Calculated properties

| Formula | Case | Theory | Remark | IR intensity per cell with the field normal to the surface [km/mol] |
|---|---|---|---|---|
| α-cristobalite SiO2(101) with 4.9 single silanols per nm² | band of the Si-O stretch of OH bonded to Hf and Si (mixed with the bend of OH bonded to Si; motion of the slab's own bonds; one mode per cell) at the reacting site after the step O-HfCl3* + Me2NNH2 → O-HfCl2(NHNMe2)* + HCl (earlier: HfCl4 binds at O-H and loses Cl as HCl), 1.6 nm² cell | rev-vdW-DF2 | not checked against measurements; the product may have lower forms | 31 |